Crystal  Symmetry  Case  Functional  Remark  ¹⁴N A-tensor eigenvalue of smallest magnitude [MHz]  ¹⁴N HFC principal value Aii (second largest in magnitude) [MHz]  A(¹⁴N) principal value (largest in magnitude) [MHz]  Core-polarization correction to the ¹⁴N Fermi-contact hyperfine coupling [MHz]
wurtzite AlN  P63mc  Sc on Al's site next to Ti on Al's site, charge -1, spin 1, about Cs symmetry, nucleus: N with 2 Al at 1.81 Å, 1 Ti at 2.03 Å and 1 Sc at 2.05 Å, 2.03 Å from the atom with the most spin  DFT-HSE06  -  -1.92  -3.22  -4.57  0.27
InGaZnO₄ (IGZO)  P2/m  complex of a N dopant on an O site and a W dopant on an In site (N_{O}–W_{In}), Ga and Zn ordered in rows, charge +1, spin 1/2, on the In site with 6 O at a mean 2.19 Å and the O site with 1 Ga and 3 In at a mean 2.15 Å, about Cs symmetry, nucleus: N with 1 W at 1.80 Å, 1 Ga at 2.04 Å and 2 In at 2.37 Å, part of the defect, 1.8 Å from the atom with the most spin  DFT-HSE06  sensitive to the k-mesh  -0.57  -4.73  -5.00  3.00
GaN (gallium nitride)  -  complex of a Cd dopant on a Ga site and an In dopant on a Ga site (Cd_{Ga}–In_{Ga}), charge 0, spin 1/2, about Cs symmetry, nucleus: N with 3 Ga at 1.94 to 1.95 Å and 1 Cd at 2.25 Å, with the most spin  DFT-HSE06  -  -5.73  -5.74  72.4  -26.7
h-boron nitride  -  complex of B on the N site and a Mg dopant on a B site (B_{N}–Mg_{B}), at the measured lattice, charge 0, spin 1/2, about C1 symmetry, nucleus: N with 3 B at 1.44 to 1.45 Å, 3.15 Å from the atom with the most spin, mean of 2 alike  DFT-HSE06  -  2.33  2.40  5.92  -1.02
cubic Y2O3  Ia-3  N on O's site next to a vacancy of Y, charge -1, spin 1/2, on the Y site with 6 O at a mean 2.28 Å, about C1 symmetry, nucleus: N with 1 O at 1.38 Å and 2 Y at 2.41 to 2.55 Å, part of the defect and with the most spin  DFT-HSE06  this charge is never the stable one  -3.86  -7.61  100  -35.7